First-principles data

According to r²SCAN, beta-Be(OH)2 has a formation energy from the elements of -1.82 eV/atom. Measurements on it find a formation enthalpy of -216.5 kcal/mol, or -1.878 eV/atom (beta, 298 K).

At the PBE0 level, Ag1 Au1 F4 (I4/mcm) shows a formation energy from the elements of -1.19 eV/atom.